First-principles data

Calculations on Cu substituting for Nb (12-fold site) in Nb3B2 [P4/mbm] (1 in 18) with HSE06 yield a density of states within about 0.4 eV of the Fermi level of 0.253 states/eV per atom.
Calculations on Y4BiAs2Se [P2/m] with r²SCAN-L yield a density of states within about 0.4 eV of the Fermi level of 0.281 states/eV per atom.
With revTPSS, we obtain for Pb substituting for Ru (site 1 of 2) in Ru2Si [Pnma] (12.5% Pb) a density of states within about 0.4 eV of the Fermi level of 0.637 states/eV per atom.
With r2SCAN, we obtain for a neutral P interstitial in LaRh2P2 [P3221] (30-atom cell) a density of states within about 0.4 eV of the Fermi level of 0.447 states/eV per atom.